DFT results

At the r2SCAN meta-GGA level, ZrRh<sub>6</sub>Zn<sub>5</sub> (space group No. 65) shows a mean Bader charge on zirconium atoms of 1.72 e, a mean Bader charge on rhodium atoms of -0.63 e and a mean Bader charge on zinc atoms of 0.41 e. At the r2SCAN+rVV10 level, C7H5CuN5O3 (space group P-1) shows a mean Bader charge on copper atoms of 1.24 e, a mean Bader charge on carbon atoms of 1.09 e, a mean Bader charge on oxygen atoms of -1.23 e, a mean Bader charge on nitrogen atoms of -1.39 e and a mean Bader charge on hydrogen atoms of 0.35 e. At the r2SCAN meta-GGA level, Na<sub>2</sub>Ti<sub>2</sub>Sb<sub>2</sub>O (space group No. 139) shows a mean Bader charge on sodium atoms of 0.82 e, a mean Bader charge on titanium atoms of 1.43 e, a mean Bader charge on antimony atoms of -1.55 e and a mean Bader charge on oxygen atoms of -1.42 e. According to r2SCAN meta-GGA, NiRh<sub>5</sub>Ga<sub>4</sub> (space group No. 123) has a mean Bader charge on nickel atoms of 0.27 e, a mean Bader charge on rhodium atoms of -0.60 e and a mean Bader charge on gallium atoms of 0.68 e. At the r2SCAN meta-GGA level, TbCoC<sub>2</sub> (space group No. 38) shows a mean Bader charge on terbium atoms of 1.78 e, a mean Bader charge on cobalt atoms of 0.14 e and a mean Bader charge on carbon atoms of -0.96 e. At the r2SCAN+rVV10 level, monoclinic CeSe2Br2 (space group C2/m, No. 12) shows a mean Bader charge on cerium atoms of 1.90 e, a mean Bader charge on selenium atoms of -0.36 e and a mean Bader charge on bromine atoms of -0.59 e. At the r2SCAN meta-GGA level, YAu<sub>8</sub>Al<sub>4</sub> (space group No. 139) shows a mean Bader charge on yttrium atoms of 1.89 e, a mean Bader charge on gold atoms of -1.16 e and a mean Bader charge on aluminum atoms of 1.86 e. At the r2SCAN meta-GGA level, Li<sub>2</sub>Ba<sub>3</sub>PaO<sub>6</sub> (space group No. 164) shows a mean Bader charge on lithium atoms of 0.87 e, a mean Bader charge on barium atoms of 1.38 e, a mean Bader charge on protactinium atoms of 2.80 e and a mean Bader charge on oxygen atoms of -1.44 e. At the r2SCAN meta-GGA level, CePt<sub>4</sub>B (space group No. 191) shows a mean Bader charge on cerium atoms of 1.72 e, a mean Bader charge on platinum atoms of -0.51 e and a mean Bader charge on boron atoms of 0.31 e. At the r2SCAN meta-GGA level, ZrTi<sub>3</sub>Ge<sub>2</sub> (space group No. 107) shows a mean Bader charge on zirconium atoms of 1.34 e, a mean Bader charge on titanium atoms of 0.88 e and a mean Bader charge on germanium atoms of -1.99 e. According to r2SCAN meta-GGA, Au5Ge2Bi2 (space group C2/m) has a mean Bader charge on gold atoms of -0.45 e, a mean Bader charge on germanium atoms of 0.51 e and a mean Bader charge on bismuth atoms of 0.62 e. According to r2SCAN+rVV10, monoclinic RbSrCdCl5 (space group C2/c, No. 15) has a mean Bader charge on rubidium atoms of 0.88 e, a mean Bader charge on strontium atoms of 1.63 e, a mean Bader charge on cadmium atoms of 1.18 e and a mean Bader charge on chlorine atoms of -0.74 e. At the r2SCAN meta-GGA level, Li<sub>3</sub>AlN<sub>2</sub> (space group No. 206) shows a mean Bader charge on lithium atoms of 0.85 e, a mean Bader charge on aluminum atoms of 2.45 e and a mean Bader charge on nitrogen atoms of -2.50 e. According to r2SCAN meta-GGA, YIr<sub>2</sub>Sn<sub>2</sub> (space group No. 129) has a mean Bader charge on yttrium atoms of 1.84 e, a mean Bader charge on iridium atoms of -1.42 e and a mean Bader charge on tin atoms of 0.50 e. According to r2SCAN+rVV10, BaSrVS4 (space group P21/m) has a mean Bader charge on barium atoms of 1.52 e, a mean Bader charge on strontium atoms of 1.55 e, a mean Bader charge on vanadium atoms of 1.53 e and a mean Bader charge on sulfur atoms of -1.15 e. At the r2SCAN meta-GGA level, Pd2Pt4Cu (space group C2/m) shows a mean Bader charge on palladium atoms of 0.05 e, a mean Bader charge on platinum atoms of -0.12 e and a mean Bader charge on copper atoms of 0.40 e. According to r2SCAN+rVV10, ScIn<sub>2</sub>I<sub>5</sub> (space group No. 8) has a mean Bader charge on scandium atoms of 1.77 e, a mean Bader charge on indium atoms of 0.65 e and a mean Bader charge on iodine atoms of -0.61 e. At the r2SCAN meta-GGA level, MgV<sub>4</sub>AlC<sub>2</sub> (space group No. 187) shows a mean Bader charge on vanadium atoms of 0.69 e, a mean Bader charge on aluminum atoms of -0.35 e and a mean Bader charge on carbon atoms of -1.84 e. At the r2SCAN meta-GGA level, Sr3Ir2Ga2 (space group Pbcm) shows a mean Bader charge on strontium atoms of 1.28 e, a mean Bader charge on iridium atoms of -1.62 e and a mean Bader charge on gallium atoms of -0.31 e. At the r2SCAN+rVV10 level, Y<sub>4</sub>SnAsSe<sub>2</sub> (space group No. 10) shows a mean Bader charge on yttrium atoms of 1.74 e, a mean Bader charge on tin atoms of -1.95 e, a mean Bader charge on arsenic atoms of -1.93 e and a mean Bader charge on selenium atoms of -1.53 e. According to r2SCAN+rVV10, Na<sub>3</sub>ThPu<sub>2</sub>Se<sub>6</sub> (space group No. 12) has a mean Bader charge on sodium atoms of 0.86 e, a mean Bader charge on thorium atoms of 2.20 e, a mean Bader charge on plutonium atoms of 1.60 e and a mean Bader charge on selenium atoms of -1.33 e. According to r2SCAN meta-GGA, tetragonal TmB2C2 (space group P4/mbm, No. 127) has a mean Bader charge on thulium atoms of 1.83 e, a mean Bader charge on boron atoms of 1.74 e and a mean Bader charge on carbon atoms of -2.65 e. At the r2SCAN meta-GGA level, BaY<sub>2</sub>Mg<sub>3</sub> (space group No. 123) shows a mean Bader charge on barium atoms of 0.84 e, a mean Bader charge on yttrium atoms of 0.96 e and a mean Bader charge on magnesium atoms of -0.92 e. At the r2SCAN meta-GGA level, Mg<sub>5</sub>Al (space group No. 189) shows a mean Bader charge on aluminum atoms of -3.58 e. At the r2SCAN meta-GGA level, Pd<sub>15</sub>Ga<sub>4</sub>Bi (space group No. 123) shows a mean Bader charge on palladium atoms of -0.23 e, a mean Bader charge on gallium atoms of 0.69 e and a mean Bader charge on bismuth atoms of 0.73 e. According to r2SCAN meta-GGA, HfNi<sub>4</sub>Ag (space group No. 216) has a mean Bader charge on hafnium atoms of 1.75 e, a mean Bader charge on nickel atoms of -0.36 e and a mean Bader charge on silver atoms of -0.29 e. According to r2SCAN meta-GGA, Hf<sub>4</sub>Au<sub>2</sub>CN (space group No. 164) has a mean Bader charge on hafnium atoms of 1.79 e, a mean Bader charge on gold atoms of -1.45 e, a mean Bader charge on carbon atoms of -2.22 e and a mean Bader charge on nitrogen atoms of -2.02 e. At the r2SCAN meta-GGA level, Cu2ZnGeSe4 (space group I-4) shows a mean Bader charge on copper atoms of 0.43 e, a mean Bader charge on zinc atoms of 0.81 e, a mean Bader charge on germanium atoms of 0.97 e and a mean Bader charge on selenium atoms of -0.66 e. According to r2SCAN+rVV10, Rb<sub>2</sub>CaYbSb<sub>2</sub> (space group No. 115) has a mean Bader charge on rubidium atoms of 0.73 e, a mean Bader charge on calcium atoms of 1.36 e, a mean Bader charge on ytterbium atoms of 1.26 e and a mean Bader charge on antimony atoms of -2.04 e. According to r2SCAN meta-GGA, MgPtCuAl (space group F-43m) has a mean Bader charge on magnesium atoms of 1.62 e, a mean Bader charge on platinum atoms of -2.76 e, a mean Bader charge on copper atoms of -0.59 e and a mean Bader charge on aluminum atoms of 1.73 e. At the r2SCAN meta-GGA level, MgRuCuZn (space group No. 47) shows a mean Bader charge on magnesium atoms of 1.58 e, a mean Bader charge on ruthenium atoms of -1.06 e, a mean Bader charge on copper atoms of -0.49 e and a mean Bader charge on zinc atoms of -0.03 e. According to r2SCAN meta-GGA, CoPd2Au (space group P4/mmm) has a mean Bader charge on cobalt atoms of 0.50 e, a mean Bader charge on palladium atoms of -0.19 e and a mean Bader charge on gold atoms of -0.12 e.